DFT results

At the rev-vdW-DF2 level, a pseudomorphic Pt film on the bare TiC(100) surface (remark: the same calculation in r2SCAN+rVV10 missed its lab check on wetting) shows a film growth energy per atom for ML 1 with unstrained bulk metal as the reference (negative sign = wetting) of 0.25 eV, a formation energy per atom of monolayer 2 relative to the unstrained bulk metal of -0.01 eV, a formation energy per atom of monolayer 3 relative to the unstrained bulk metal of 0.18 eV and a formation energy of the first monolayer per unit area, from the bulk metal and the bare substrate of 0.42 J/m^2.

According to rev-vdW-DF2, pseudomorphic Ni on bare TiC(100) (remark: the same calculation in r2SCAN+rVV10 missed its lab check on wetting) has a film growth energy per atom for ML 1 with unstrained bulk metal as the reference (negative sign = wetting) of 0.70 eV, a formation energy per atom of monolayer 2 relative to the unstrained bulk metal of 0.03 eV, a formation energy per atom of monolayer 3 relative to the unstrained bulk metal of -0.01 eV and a formation energy of the first monolayer per unit area, from the bulk metal and the bare substrate of 1.20 J/m^2.

At the PBEsol level, a pseudomorphic Zn overlayer on V(100) (remark: the same calculation in r2SCAN+rVV10 missed its lab check on wetting) shows a film growth energy per atom for ML 1 with unstrained bulk metal as the reference (negative sign = wetting) of -0.68 eV, a formation energy per atom of monolayer 2 relative to the unstrained bulk metal of -0.08 eV, a formation energy per atom of monolayer 3 relative to the unstrained bulk metal of 0.07 eV, a formation energy of the first monolayer per unit area, from the bulk metal and the bare substrate of -1.24 J/m^2, a first-layer binding energy per atom with respect to isolated gas-phase atoms (positive if bound) of 2.26 eV and an energy of the substrate-capped first monolayer relative to the uncapped overlayer, per film atom of 1.29 eV.

At the r2SCAN+rVV10 level, a pseudomorphic Mo overlayer on Fe(100) (remark: this method missed its lab check on wetting) shows a film growth energy per atom for ML 1 with unstrained bulk metal as the reference (negative sign = wetting) of 0.68 eV, a formation energy per atom of monolayer 2 relative to the unstrained bulk metal of 0.50 eV, a formation energy per atom of monolayer 3 relative to the unstrained bulk metal of 0.47 eV, a formation energy of the first monolayer per unit area, from the bulk metal and the bare substrate of 1.35 J/m^2, a first-layer binding energy per atom with respect to isolated gas-phase atoms (positive if bound) of 5.30 eV and an energy of the substrate-capped first monolayer relative to the uncapped overlayer, per film atom of 0.05 eV.